Simulation summary

a-InGaZnO4 obtained at a quenching rate of 3 K ps⁻¹, Ga atom (neighbours O at 1.80, 1.82 and 1.83 Å; nearest metal Ga at 2.59 Å; 1.74 Å from the defect) at an O vacancy holding one H (charge 0; as H on metal; the missing O was bonded to 3 Ga; nearest metals Ga at 1.7 Å, Ga at 1.9 Å, Ga at 2.2 Å, Ga at 3.0 Å and Zn at 3.4 Å) | DFT-r2SCAN (remark: a learned potential made the glass; this form is never the stable one in HSE06) | s-like net spin within the atom's PAW radius 0.030 electrons | p component of the local spin magnetization in the PAW sphere 0.065 electrons | l = 2 spin population in the atom's PAW augmentation sphere 0.020 electrons
the gas-phase dissociative ionization e⁻ + Sb(OH)(OiPr)2 → Sb(OH)(OiPr)⁺ + OiPr + 2 e⁻ | B2GP-PLYP-D3(BJ)//ωB97X-D3(BJ) (remark: not checked against measurements) | thermodynamic threshold energy at 0 K 10.34 eV
silicon [No. 227], arsenic replacing silicon at the Shockley partial of 90° character, Burgers vector 1/6⟨112⟩, line along ⟨110⟩, glide plane (111), core structure: glide set, with the single-period reconstruction, one defect per 15.4 Å of line | DFT-r2SCAN (remark: not checked against measurements) | ε(+1/0) − E_VBM,bulk at the core 0.37 eV
polar orthorhombic (Pca21) Hf0.5Zr0.5O2 with Mg on 6.25% of the cation sites and compensating vacancies on 3.12% of the O sites, on a (111) polar-phase template at -2% epitaxial strain, in its own energetically favored orientation, one Hf15Zr15Mg2O62 quasirandom configuration | HSE06 on r2SCAN+rVV10 geometries (remark: not checked against measurements) | relative energy with respect to the ferroelectric Pca2_1 film 0.0 meV per formula unit
polar orthorhombic (Pca21) Hf0.5Zr0.5O2 with Er on 6.25% of the cation sites and compensating vacancies on 1.56% of the O sites, (111)-oriented film at 0% epitaxial strain, biaxial, one Hf15Zr15Er2O63 special quasirandom structure, uniform switching through the Pbcm phase, oxygen ions passing through the cation planes | r2SCAN+rVV10 (remark: this method missed its lab check; real films switch at far lower fields) | ideal coercive field from the steepest point of the switching energy profile, forward 18.0 MV/cm | homogeneous-switching coercive field from the path's steepest slope, backward 16.4 MV/cm
bare AlN(10-10), C atom (bonded to O and W; C-O 1.21 Å, C-W 1.95 Å; one of 2 alike) of intact adsorbed W(CO)6, coverage 1.08 per nm² | r2SCAN on r2SCAN+rVV10 geometries (remark: at best metastable, as a reacted form is lower; a bond of the surface opens) | net Bader charge of the carbon atom in the ground state 0.62 e | max–min spread in initial-state C 1s chemical shifts among like atoms 0.05 eV
dissociation of adsorbed Ta(CH3)2(NH)Cl2 to adsorbed Ta(CH3)2Cl2 and NH on N-terminated ε-TaN(10-11) | RPBE//rev-vdW-DF2 (remark: this method puts whole depositions too far uphill) | energy change of the surface reaction, each species adsorbed on its own -0.38 eV
gallium arsenide, tin–vacancy complex (Sn_Ga–V_As), M_tot = 0 μ_B at q = 0, M_tot = 1 μ_B at q = -1 | DFT-HSE06 (remark: the same atoms are lower as another defect; other motions may carry the capture; such barriers missed their lab check, and real ones can be far lower) | Marcus barrier for hole capture in charge state -1 0.31 eV
Si3N4 [P63/m], cleavage through a sheet of interstitial H in the (10-10) plane, β-Si3N4-type structure, 9.06 H per nm² or 2 per primitive cell of the plane, neutral cell, cut between atomic planes 1.24 Å apart, with Si outermost on both sides | PBEsol on rescaled r2SCAN geometries (remark: not checked against measurements; may be of another magnetic state; may depend on the slab's thickness) | segregation energy per H atom from the bulk to the relaxed fracture surface (negative for an embrittler) -1.63 eV | relative change in relaxed work of separation with respect to the pure crystal -51.2 % | relaxed cleavage energy (sum over both faces) 2.24 J/m²
rutile TiO2 [P42/mnm], F on O's site next to F on O's site, charge +1, spin 1/2, about C1 symmetry, nucleus: O with 3 Ti at 1.86 to 2.02 Å, 2.02 Å from the atom with the most spin | DFT-HSE06 (remark: this charge is never the stable one) | isotropic hyperfine interaction with the oxygen-17 nucleus 6.20 MHz | axial component of the ¹⁷O hyperfine tensor, (A∥ − A_iso)/2 -2.70 MHz | N↑ − N↓ in the atom's Voronoi cell 0.015 electrons | spin-up minus spin-down s occupation in the atom's PAW sphere -0.001 electrons | integrated p spin density inside the atomic PAW sphere -0.008 electrons
tetragonal STO, cobalt on the titanium site (Co_Ti), charge -1, spin 2, about C1 symmetry, nucleus: Ti with 6 O at 1.84 to 2.04 Å, 3.87 Å from the atom with the most spin, mean of 3 alike | r2SCAN on HSE06 geometries (remark: the ground state is unsure; some of the distortion may be the host's own) | N↑ − N↓ in the atom's Voronoi cell 0.013 electrons
hydroxylated monoclinic HfO2(-111), with 2.3 terminal OH and 2.3 bridging OH per nm², band of the symmetric Mo-O stretch of O bonded to Hf and Mo (one mode per cell) at the reacting site before the step O-H* + O-MoO2Cl* → (O)2MoO2* + HCl (earlier: MoO2Cl2 binds at O-H and loses Cl as HCl), 1.3 nm² cell | DFT-PBEsol (remark: such values missed their lab check in r2SCAN+rVV10; other bonds also changed, which the equation doesn't show) | ω_harm 863 cm⁻¹
bare β-Ga2O3(010), ordered monolayer of the thiol C8H18S (R-SH → RS* + H*, R = octyl, H* on a surface anion), 1.46 molecules/nm², 1 per cell | rev-vdW-DF2 (remark: this kind of calculation missed its lab check) | z_max(molecules) − z_max(uncoated surface), excluding H atoms 3.7 angstrom
amorphous In-Ga-Zn-O (In:Ga:Zn = 1:1:4), O atom (bonded to 4 Zn at 1.95 to 2.02 Å), defect-free quenched configuration #6 | HSE06 on r2SCAN geometries (remark: such values missed their lab check; a learned potential made the glass) | ¹⁷O quadrupole coupling C_Q (eQV_zz/h) 1.97 MHz
amorphous In-Zn oxide (In:Zn = 5:1), In atom (bonded to 5 O at 2.07 to 2.15 Å) (the lower in coupling of 2 such), defect-free, quenched sample 4 | HSE06 on r2SCAN geometries (remark: such values missed their lab check, which had only other elements; a learned potential made the glass) | QCC C_Q for In-115 -108 MHz
4H-silicon carbide, boron–sulfur complex (B_Si–S_C), 4H polytype, charge 0, spin 1/2, on the hexagonal site of C and the hexagonal site of Si, about Cs symmetry, nucleus: Si with 4 C at 1.88 to 1.90 Å, 2.83 Å from the atom with the most spin | DFT-HSE06 (remark: the cell is far too small for this state; sensitive to the k-mesh; the isotropic part lacks core polarization) | ²⁹Si principal hyperfine coupling constant (smallest in magnitude) 0.70 MHz | middle principal silicon-29 HFC value by magnitude 6.71 MHz | largest-magnitude principal component of A(²⁹Si) 6.86 MHz
α-Al2O3 [R-3c], Hf on Al's site next to interstitial O, charge -1 | DFT-r2SCAN (remark: such values missed their lab check) | O 1s binding energy shift from the defect-free crystal in the initial-state approximation, for one atom 2.8 Å from the defect centre (highest value of 4 site types at this distance) -0.01 eV | initial-state O 1s ΔBE referenced to the defect-free host (1 atom, distance to defect center 2.9 Å, algebraic minimum over 2 nonequivalent sites at that distance) -0.39 eV | O 1s BE shift vs. defect-free bulk in the initial-state approximation (single atom 2.9 Å from the defect centre, higher-valued of 2 environments at this distance) -0.19 eV | initial-state E_B(defective) − E_B(pristine) for O 1s, averaged over 2 atoms 3.2 Å from the defect center -0.26 eV | O 1s binding energy shift relative to defect-free bulk in the initial-state approximation (single atom 3.9 Å from the defect centre) -0.76 eV | O 1s binding energy shift relative to defect-free bulk in the initial-state approximation (single atom 4.5 Å from the defect centre) -0.64 eV
MoSi2 [I4/mmm], cleavage through a sheet of W on Mo sites in the (001) plane, C11b structure, 2.44 W per nm² or 1 per 4 primitive cells of the plane, neutral cell, cut between atomic planes 1.33 Å apart, with Si outermost on both sides | r2SCAN+rVV10 on r2SCAN geometries (remark: not checked against measurements) | segregation energy per W atom from the bulk to the relaxed fracture surface (negative for an embrittler) 0.16 eV | relative change in relaxed work of separation with respect to the pure crystal 1.1 % | relaxed cleavage energy (sum over both faces) 5.54 J/m²
alpha-quartz SiO2 [P3221], C on Si's site next to a vacancy of O, net spin 0 μB at charge 0 and 1 μB at charge -1, in a metastable form at charge -1 | DD-r2SCAN (remark: from an extrapolated curve; such values missed their lab check) | E_rel (q = -1, from the q = 0 geometry) 2.19 eV | dimensionless Huang–Rhys coupling constant S for the defect relaxing in charge state -1 from its charge 0 geometry 76
amorphous In-Ga-Zn-O (In:Ga:Zn = 2:1:1), Zn atom (neighbours O at 1.90, 1.97 and 2.02 Å; H at 1.64 Å; nearest metal Zn at 2.72 Å; 1.64 Å from the defect) at an O vacancy with one H 2.3 Å away (charge -1; as H on metal; the missing O was bonded to 1 In, 1 Ga and 1 Zn; the metals nearest to the vacant site are Ga at 1.6 Å, In at 1.8 Å, Zn at 2.6 Å, Zn at 2.9 Å and Ga at 3.4 Å) | r2SCAN ΔSCF (remark: not checked against measurements; a learned potential made the glass; metals trap two of the electrons, and in HSE06 such forms are almost never as stable as charge +1; without the cell's charged background, about 0.2 eV higher per unit of positive charge) | core-electron binding energy shift ΔCEBE of Zn 2p from the Zn mean in the defect-free film -0.48 eV
Pmc21 MgZnO2 doped with 1.3×10^21 cm^-3 Ge on Mg sites (6.25% substitution), neutral dopants arranged periodically in an ordered alloy, fixed undoped r2SCAN cell, without spin-orbit interaction | DFT-r2SCAN (remark: not checked against measurements; the valence band edge is ill-defined) | calculated centre of gravity of the lowest impurity band in the gap above the valence-band edge 0.13 eV | calculated bottom of the lowest impurity band in the gap, above the valence band edge 0.04 eV | calculated top of the lowest impurity band in the band gap, measured from the valence band maximum 0.21 eV | percent occupancy of the lowest impurity band in the forbidden gap 100 % | Ge contribution to the lowest impurity band within the band gap 0.0 % | weight on Ge neighbor sites of the lowest-lying impurity band in the gap 20 %
polar orthorhombic (Pca21) HfO2 with Ce on 12.5% of the cation sites, (001) film at 0% biaxial strain, one quasi-random Hf28Ce4O64 cell, lowest unconstrained path found for polarization reversal in 32 formula units | DFT-PBEsol (remark: not checked against measurements) | polarisation switching barrier 40.5 meV per formula unit
bare W(110) slab, C atom (bonded to H and 2 C, and to W of the surface; one of 2 alike) of intact adsorbed PhSH, adsorption density 0.88 nm⁻² | RPBE ΔSCF on r2SCAN+rVV10 geometries (remark: not checked against measurements; at best metastable, as a reacted form is lower) | core-level C 1s binding-energy shift (relative to C bonded to H and 2 C in gaseous PhSH, C-C 1.39 Å, the higher in binding energy of 2 such, after adding the adsorbate-free surface's work function) -1.60 eV
amorphous In-Ga-Zn-O (In:Ga:Zn = 2:1:3), Ga atom (neighbours O at 1.82, 1.85 and 1.86 Å; H at 1.67 Å; nearest metal Zn at 2.94 Å; 1.67 Å from the defect) at an O vacancy holding one H (charge -1; as H on metal; the missing O was bonded to 1 Ga and 3 Zn; nearest metals Ga at 1.8 Å, Zn at 1.9 Å, Zn at 2.5 Å, Zn at 2.9 Å and Zn at 3.3 Å) | r2SCAN ΔSCF (remark: not checked against measurements; a learned potential made the glass; it may ionize in a larger cell; metals trap two of the electrons, and in HSE06 such forms are almost never as stable as charge +1; without the cell's charged background, about 0.2 eV higher per unit of positive charge) | core-electron binding energy shift ΔCEBE of Ga 2p from the Ga mean in the defect-free film 0.12 eV